Calculated properties

compound, system, method, interatomic distance of the newly created Ti-O bond in the reaction product [angstrom]
hydroxyl-covered (0001) face of hexagonal La₂O₃ with an areal density of 10.0 OH nm⁻², "reaction O-H* + TiCl4 → O-TiCl3* + HCl (first ligand exchange), 1.20 nm² simulation cell", r2SCAN+rVV10, 1.66